Relaxed structures from a DFT study of a recoiling O atom in HfO2; monoclinic baddeleyite structure, axes a < b < c, β = 99°, bonded to 3 Hf, 192-atom cell at 0 K, 34° from pointing at a bonded neighbour, on a line that passes 1.1 Å from the O atom 2.8 Å ahead

They can include metastable forms, forms that only their symmetry keeps from distorting, and reference structures, such as a clean host or a free molecule. Many lattices were held, and may come from another functional. Learned potentials proposed many of the starting structures, and made any amorphous part.

A supercell after a recoil (64 Hf and 128 O atoms), relaxed in r2SCAN:
192
Lattice="8.4685 0 10.3744 6.806 -5.1587 -10.4056 10.183 10.3175 -0.0208" pbc="T T T"
Hf 10.654 -0.227 -9.353
Hf 15.749 4.948 -9.325
Hf 12.85 2.357 -8.926
Hf 7.619 -2.613 -8.783
O 9.455 -1.836 -8.749
O 14.574 3.467 -8.644
O 11.312 1.242 -7.966
O 6.124 -3.874 -7.88
O 11.669 -1.276 -7.729
O 16.879 3.93 -7.725
O 8.566 -3.62 -7.229
O 13.62 1.697 -7.039
Hf 10.228 -2.414 -6.79
Hf 15.307 2.788 -6.757
Hf 12.513 0.14 -6.346
Hf 17.502 5.371 -6.312
O 8.98 -0.958 -6.065
O 14.141 4.304 -6.036
O 19.199 4.268 -6.006
O 14.006 -1.069 -5.676
O 10.869 -3.828 -5.354
O 10.871 1.281 -5.375
O 15.925 1.333 -5.34
O 15.947 6.488 -5.321
O 6.219 -1.324 -5.081
O 11.324 -1.344 -5.117
O 11.342 3.817 -5.104
O 16.449 3.839 -5.119
O 18.298 6.11 -4.491
O 8.052 0.834 -4.414
O 13.171 0.903 -4.434
O 13.173 6.045 -4.412
Hf 9.794 -0.222 -4.159
Hf 19.982 4.972 -4.18
Hf 4.664 -0.195 -4.112
Hf 14.86 -0.188 -4.06
Hf 9.75 4.903 -4.098
Hf 14.866 4.942 -4.142
Hf 6.893 -2.776 -3.684
Hf 12.005 -2.756 -3.698
Hf 6.884 2.367 -3.714
Hf 11.959 2.354 -3.697
Hf 17.09 2.385 -3.711
Hf 11.973 7.507 -3.716
O 8.614 3.367 -3.458
O 3.468 -1.664 -3.358
O 8.599 -1.696 -3.414
O 13.689 3.457 -3.429
O 18.788 3.485 -3.444
O 13.664 -1.63 -3.252
O 10.455 -3.872 -2.743
O 10.405 1.241 -2.741
O 5.3 1.265 -2.736
O 15.531 1.292 -2.709
O 10.403 6.427 -2.738
O 15.49 6.439 -2.73
O 21.107 3.956 -2.564
O 5.797 -1.245 -2.486
O 10.913 -1.249 -2.514
O 16.009 -1.241 -2.468
O 10.9 3.907 -2.498
O 16.011 3.934 -2.524
O 12.778 -3.463 -1.816
O 7.575 1.721 -1.817
O 12.745 1.698 -1.827
O 17.829 1.745 -1.815
O 12.698 6.913 -1.802
O 17.823 6.873 -1.825
Hf 19.551 2.822 -1.572
Hf 9.354 -2.35 -1.537
Hf 14.44 -2.33 -1.501
Hf 14.426 2.818 -1.546
Hf 14.411 7.949 -1.539
Hf 9.226 2.834 -1.414
O 8.328 4.652 -1.151
Hf 6.465 0.213 -1.108
Hf 11.53 0.237 -1.12
Hf 16.664 0.25 -1.092
Hf 11.511 5.369 -1.099
Hf 16.651 5.37 -1.115
Hf 21.763 5.392 -1.133
O 18.368 -0.846 -0.864
O 18.392 4.316 -0.852
O 23.543 4.382 -0.869
O 13.211 -0.896 -0.766
O 8.194 -0.836 -0.849
O 13.266 4.32 -0.84
O 3.081 -0.749 -0.691
O 20.143 1.352 -0.175
O 20.196 6.48 -0.156
O 4.876 1.328 -0.147
O 10.024 1.291 -0.137
O 15.075 1.352 -0.129
O 15.095 6.479 -0.149
O 10.005 6.552 -0.121
O 15.447 -3.846 -0.003
O 5.426 -1.392 0.092
O 10.478 -1.336 0.091
O 15.515 -1.274 0.102
O 15.586 3.834 0.077
O 20.718 3.847 0.056
O 5.439 3.888 0.056
O 10.55 3.892 0.099
O 10.548 9.03 0.078
O 8.186 2.94 0.52
O 7.219 6.112 0.665
O 22.549 6.087 0.747
O 17.369 0.819 0.81
O 12.294 0.93 0.773
O 17.39 5.956 0.794
O 12.334 6.079 0.775
O 7.072 0.675 0.856
Hf 8.801 4.882 1.012
Hf 14.003 4.946 1.045
Hf 19.129 4.924 1.041
Hf 4.1 -0.254 1.116
Hf 8.9 -0.204 1.069
Hf 13.941 -0.154 1.058
Hf 6.395 2.562 1.418
Hf 11.121 -2.78 1.492
Hf 11.063 2.395 1.489
Hf 16.221 2.37 1.491
Hf 11.144 7.536 1.483
Hf 16.273 7.462 1.495
O 7.814 -1.802 1.741
O 17.964 3.405 1.735
O 12.826 -1.684 1.811
O 12.82 3.465 1.768
O 12.85 8.778 1.787
O 7.409 4.153 2.371
O 14.666 6.418 2.449
O 19.753 6.397 2.443
O 4.493 1.219 2.477
O 9.532 1.255 2.482
O 14.653 1.26 2.472
O 9.596 6.423 2.46
O 10.069 -1.241 2.692
O 15.119 -1.24 2.711
O 10.014 3.891 2.699
O 15.155 3.908 2.671
O 20.258 3.9 2.667
O 15.253 9.047 2.663
O 6.863 1.76 3.298
O 11.857 1.72 3.377
O 16.967 1.715 3.385
O 11.907 6.895 3.358
O 16.97 6.879 3.404
O 22.021 6.88 3.38
Hf 13.562 2.805 3.635
Hf 18.699 2.768 3.639
Hf 18.698 7.949 3.64
Hf 13.601 7.991 3.636
Hf 13.516 -2.364 3.699
Hf 8.494 2.901 3.746
Hf 5.663 0.29 4.047
Hf 10.672 0.247 4.092
Hf 15.794 0.234 4.11
Hf 10.698 5.412 4.073
Hf 15.797 5.362 4.09
Hf 20.87 5.357 4.082
O 7.37 -0.809 4.314
O 17.518 4.292 4.345
O 12.37 -0.857 4.396
O 12.386 4.298 4.359
O 14.223 6.51 5.033
O 19.316 6.479 5.049
O 14.209 1.336 5.053
O 9.145 1.373 5.096
O 14.746 9.033 5.233
O 9.632 -1.321 5.286
O 14.705 3.838 5.255
O 9.639 3.884 5.331
O 6.406 0.965 5.921
O 11.426 0.892 6.005
O 11.439 6.048 5.967
O 16.497 5.985 6.012
Hf 8.059 -0.19 6.216
Hf 13.147 4.952 6.23
Hf 15.365 7.565 6.633
Hf 10.271 2.393 6.721
O 17.09 8.62 6.887
O 11.976 3.454 6.968
O 13.788 6.439 7.614
O 8.678 1.254 7.683
O 14.293 3.923 7.84
O 19.367 9.062 7.821
O 10.991 1.722 8.648
O 16.012 7.071 8.555
Hf 17.795 7.944 8.83
Hf 12.739 2.799 8.854
Hf 9.819 0.13 9.156
Hf 14.945 5.442 9.188

A supercell after a recoil (64 Hf and 128 O atoms), relaxed in r2SCAN:
192
Lattice="8.4685 0 10.3744 6.806 -5.1587 -10.4056 10.183 10.3175 -0.0208" pbc="T T T"
Hf 10.65 -0.233 -9.357
Hf 15.746 4.942 -9.328
Hf 12.845 2.358 -8.93
Hf 7.615 -2.62 -8.785
O 9.451 -1.846 -8.755
O 14.57 3.468 -8.642
O 11.315 1.231 -7.976
O 6.119 -3.882 -7.882
O 11.659 -1.292 -7.738
O 16.88 3.923 -7.729
O 8.559 -3.625 -7.226
O 13.62 1.696 -7.044
Hf 10.222 -2.421 -6.789
Hf 15.306 2.784 -6.759
Hf 12.548 0.11 -6.374
Hf 17.5 5.362 -6.313
O 8.977 -0.963 -6.069
O 14.14 4.298 -6.036
O 19.199 4.26 -6.011
O 14.005 -1.111 -5.658
O 10.865 -3.838 -5.358
O 10.879 1.268 -5.384
O 15.925 1.324 -5.343
O 15.945 6.483 -5.322
O 11.324 -1.354 -5.126
O 6.219 -1.329 -5.083
O 11.344 3.806 -5.107
O 16.447 3.832 -5.121
O 13.185 0.897 -4.454
O 18.293 6.095 -4.487
O 8.055 0.832 -4.414
O 13.171 6.037 -4.414
Hf 9.798 -0.226 -4.168
Hf 19.982 4.964 -4.184
Hf 4.664 -0.202 -4.113
Hf 14.865 -0.199 -4.06
Hf 9.754 4.893 -4.105
Hf 14.865 4.935 -4.144
Hf 6.894 -2.78 -3.688
Hf 12.006 -2.76 -3.703
Hf 11.965 2.337 -3.71
Hf 6.883 2.364 -3.712
Hf 17.088 2.378 -3.712
Hf 11.972 7.498 -3.718
O 8.61 3.369 -3.451
O 18.787 3.476 -3.45
O 3.468 -1.673 -3.36
O 8.601 -1.705 -3.423
O 13.686 3.452 -3.43
O 13.657 -1.626 -3.241
O 10.456 -3.876 -2.748
O 10.406 1.234 -2.749
O 5.3 1.259 -2.735
O 15.53 1.282 -2.709
O 10.401 6.416 -2.742
O 15.488 6.432 -2.731
O 21.106 3.95 -2.568
O 5.798 -1.25 -2.49
O 10.913 -1.254 -2.519
O 16.01 -1.25 -2.47
O 10.897 3.895 -2.498
O 16.007 3.926 -2.527
O 12.782 -3.477 -1.823
O 7.572 1.726 -1.808
O 12.75 1.677 -1.84
O 17.824 1.742 -1.817
O 12.697 6.904 -1.804
O 17.819 6.873 -1.824
Hf 19.547 2.818 -1.578
Hf 9.354 -2.355 -1.543
Hf 14.436 -2.335 -1.501
Hf 14.423 2.809 -1.549
Hf 14.411 7.941 -1.543
Hf 9.229 2.833 -1.411
Hf 6.467 0.208 -1.111
Hf 11.528 0.23 -1.124
Hf 16.661 0.244 -1.094
O 8.309 4.63 -1.126
Hf 11.508 5.36 -1.099
Hf 16.648 5.364 -1.119
Hf 21.761 5.386 -1.137
O 8.2 -0.833 -0.859
O 18.368 -0.849 -0.87
O 18.389 4.313 -0.859
O 23.537 4.368 -0.869
O 13.204 -0.908 -0.76
O 13.255 4.301 -0.838
O 3.082 -0.751 -0.695
O 20.138 1.349 -0.181
O 15.09 6.472 -0.151
O 20.194 6.475 -0.161
O 4.881 1.333 -0.141
O 10.021 1.288 -0.142
O 15.072 1.346 -0.129
O 10.002 6.542 -0.125
O 15.447 -3.855 -0.003
O 5.424 -1.399 0.085
O 10.475 -1.342 0.088
O 15.511 -1.281 0.1
O 15.583 3.828 0.072
O 20.714 3.844 0.052
O 5.44 3.889 0.052
O 10.542 3.886 0.1
O 10.546 9.021 0.074
O 8.185 2.93 0.571
O 7.217 6.123 0.658
O 22.548 6.083 0.74
O 17.366 0.812 0.807
O 12.291 0.928 0.769
O 17.386 5.947 0.791
O 12.333 6.072 0.773
O 7.067 0.663 0.852
Hf 8.784 4.881 1.022
Hf 14.001 4.938 1.043
Hf 19.125 4.918 1.037
Hf 4.097 -0.262 1.112
Hf 8.896 -0.21 1.065
Hf 13.937 -0.16 1.057
Hf 6.375 2.549 1.416
Hf 11.119 -2.786 1.489
Hf 11.058 2.39 1.487
Hf 16.218 2.364 1.489
Hf 11.141 7.527 1.479
Hf 16.27 7.456 1.49
O 7.812 -1.81 1.734
O 17.965 3.395 1.729
O 12.821 -1.688 1.812
O 12.815 3.46 1.769
O 12.851 8.768 1.782
O 7.373 4.186 2.394
O 14.665 6.409 2.447
O 19.752 6.389 2.438
O 4.491 1.209 2.475
O 9.537 1.242 2.48
O 14.649 1.255 2.472
O 9.593 6.418 2.458
O 10.067 -1.251 2.689
O 15.116 -1.246 2.709
O 10.004 3.886 2.698
O 15.154 3.9 2.667
O 20.256 3.893 2.665
O 15.253 9.038 2.658
O 6.862 1.751 3.286
O 11.854 1.715 3.379
O 16.967 1.707 3.381
O 11.905 6.887 3.355
O 16.972 6.869 3.398
O 22.019 6.872 3.377
Hf 13.559 2.798 3.633
Hf 18.704 2.751 3.636
Hf 18.696 7.941 3.635
Hf 13.599 7.981 3.632
Hf 13.515 -2.372 3.697
Hf 8.492 2.889 3.737
Hf 5.66 0.281 4.043
Hf 10.671 0.238 4.091
Hf 15.792 0.23 4.109
Hf 20.87 5.349 4.079
Hf 10.696 5.404 4.072
Hf 15.8 5.353 4.087
O 7.367 -0.816 4.309
O 17.519 4.278 4.343
O 12.369 -0.865 4.396
O 12.387 4.294 4.357
O 14.224 6.501 5.03
O 19.317 6.469 5.044
O 14.208 1.329 5.054
O 9.144 1.367 5.09
O 14.747 9.025 5.228
O 9.628 -1.33 5.283
O 14.708 3.831 5.253
O 9.641 3.877 5.327
O 6.406 0.962 5.912
O 11.421 0.88 6.007
O 11.438 6.041 5.966
O 16.503 5.982 6.002
Hf 8.057 -0.197 6.213
Hf 13.146 4.947 6.228
Hf 15.367 7.555 6.627
Hf 10.271 2.385 6.717
O 17.088 8.619 6.885
O 11.977 3.444 6.963
O 13.786 6.436 7.61
O 8.678 1.246 7.679
O 14.289 3.92 7.836
O 19.367 9.053 7.82
O 16.019 7.052 8.544
O 10.991 1.717 8.647
Hf 17.795 7.937 8.827
Hf 12.738 2.795 8.85
Hf 9.818 0.125 9.152
Hf 14.934 5.44 9.188
